Computed values

[transition-state theory on HSE06-D3(BJ)//r2SCAN+rVV10] methylated amorphous SiO2 (a model of SiOCH), with 2.8 Si-CH3 and 1.4 OH per nm², reaction O-H* + Ru(EtCp)(dmpd) → O-Ru(EtCp)* + Hdmpd (Ru(EtCp)(dmpd) = (2,4-dimethylpentadienyl)(ethylcyclopentadienyl)ruthenium) at a full inhibitor layer of bis(dimethylamino)dimethylsilane (bound by SiMe2(NMe2)2 + H* → SiC4H12N* + C2H7N; 0.7 per nm²), 1.45 nm² cell, gas at 10 Pa (remark: not checked against measurements; one patch of a glass that a learned potential made; the slab may have a lower form; with estimated vibrations): Arrhenius activation energy of desorption of the gaseous product (250 °C) = 1.38 eV, log10 of the rate constant of desorption of the gaseous product in s⁻¹ (250 °C) = 6.4